First-principles data

Crystal	Symmetry	Theory	Result
HfCo4In	F-43m	r2SCAN	number of 5p electrons per indium atom in filled states 2.8; mean energy of the filled indium 5p states measured from the Fermi level -3.68 eV
C2H12Cl6N6Sn	C2/c, no. 15	r²SCAN+rVV10	number of 2p electrons per nitrogen atom in filled states 4.2; occupied N 2p band centre relative to the VBM -4.87 eV; number of 1s electrons per hydrogen atom in filled states 0.5; occupied H 1s band centre relative to the VBM -7.11 eV; number of 3p electrons per chlorine atom in filled states 5.5; occupied Cl 3p band centre relative to the VBM -1.47 eV
La6PdCl11	C2/m	r²SCAN+rVV10	number of 5d electrons per lanthanum atom in filled states 1.6; occupied La 5d band centre relative to the VBM -3.92 eV; number of 4f electrons per lanthanum atom in filled states 0.2; occupied La 4f band centre relative to the VBM -3.62 eV; number of 4d electrons per palladium atom in filled states 8.9; occupied Pd 4d band centre relative to the VBM -4.09 eV
GaZn7La2	P-4m2, no. 115	r2SCAN	number of 4s electrons per gallium atom in filled states 1.5; mean energy of the filled gallium 4s states measured from the Fermi level -6.27 eV; number of 4p electrons per gallium atom in filled states 3.1; mean energy of the filled gallium 4p states measured from the Fermi level -2.49 eV
YFe(AsO4)2	I-4m2	r²SCAN+U	number of 4d electrons per yttrium atom in filled states 1.1; occupied Y 4d band centre relative to the VBM -2.80 eV; number of 3d electrons per iron atom in filled states 5.6; occupied Fe 3d band centre relative to the VBM -6.12 eV; number of 4s electrons per arsenic atom in filled states 0.5; occupied As 4s band centre relative to the VBM -8.14 eV
ZnOHF	Pnma, no. 62	r2SCAN	number of 2p electrons per fluorine atom in filled states 5.8; occupied F 2p band centre relative to the VBM -3.88 eV
Cs2SnS2	P21/c	r²SCAN+rVV10	number of 5p electrons per cesium atom in filled states 5.9; occupied Cs 5p band centre relative to the VBM -8.81 eV; number of 5s electrons per tin atom in filled states 1.6; occupied Sn 5s band centre relative to the VBM -5.89 eV; number of 5p electrons per tin atom in filled states 2.1; number of 3p electrons per sulfur atom in filled states 5.0
C20H28CuNa2O26	C2/m, no. 12	r²SCAN+rVV10	number of 2p electrons per oxygen atom in filled states 4.8; occupied O 2p band centre relative to the VBM -4.51 eV
NpInK2Br6	P21/c, no. 14	r²SCAN+U	number of 3p electrons per potassium atom in filled states 6.0; occupied K 3p band centre relative to the VBM -13.57 eV; number of 5s electrons per indium atom in filled states 1.9; occupied In 5s band centre relative to the VBM -2.71 eV; number of 5p electrons per indium atom in filled states 0.8; number of 6d electrons per neptunium atom in filled states 1.7
Ru5Ta2Ge	Pbam, no. 55	r2SCAN	number of 4p electrons per germanium atom in filled states 2.8; mean energy of the filled germanium 4p states measured from the Fermi level -4.22 eV
FeNi7Rh2	P-1	r2SCAN	number of 3d electrons per iron atom in filled states 6.5; mean energy of the filled iron 3d states measured from the Fermi level -3.54 eV; number of 3d electrons per nickel atom in filled states 8.8; mean energy of the filled nickel 3d states measured from the Fermi level -2.26 eV; number of 4d electrons per rhodium atom in filled states 8.4; mean energy of the filled rhodium 4d states measured from the Fermi level -3.21 eV
AgScGe	P-6m2, no. 187	r2SCAN	number of 3d electrons per scandium atom in filled states 1.9; mean energy of the filled scandium 3d states measured from the Fermi level -2.39 eV; number of 4d electrons per silver atom in filled states 9.7; mean energy of the filled silver 4d states measured from the Fermi level -5.97 eV; number of 4s electrons per germanium atom in filled states 1.5; mean energy of the filled germanium 4s states measured from the Fermi level -9.37 eV
MoZnBaF7	P21/c, no. 14	r²SCAN+U	number of 2p electrons per fluorine atom in filled states 5.7; occupied F 2p band centre relative to the VBM -4.16 eV
Ga6Hf10N	P-31m, no. 162	r2SCAN	number of 5d electrons per hafnium atom in filled states 2.9; mean energy of the filled hafnium 5d states measured from the Fermi level -1.98 eV; number of 4s electrons per gallium atom in filled states 1.1; mean energy of the filled gallium 4s states measured from the Fermi level -6.69 eV; number of 4p electrons per gallium atom in filled states 2.5; mean energy of the filled gallium 4p states measured from the Fermi level -2.27 eV
Al4Ir2NiLa	R-3m, no. 166	r2SCAN	number of 5d electrons per lanthanum atom in filled states 2.2; mean energy of the filled lanthanum 5d states measured from the Fermi level -1.86 eV; number of 4f electrons per lanthanum atom in filled states 0.1; mean energy of the filled lanthanum 4f states measured from the Fermi level -1.46 eV; number of 3d electrons per nickel atom in filled states 8.9; mean energy of the filled nickel 3d states measured from the Fermi level -2.50 eV
Sn3Ga5Ba2	P-4m2, no. 115	r2SCAN	number of 5s electrons per tin atom in filled states 1.4; mean energy of the filled tin 5s states measured from the Fermi level -7.79 eV; number of 5p electrons per tin atom in filled states 2.8; mean energy of the filled tin 5p states measured from the Fermi level -3.54 eV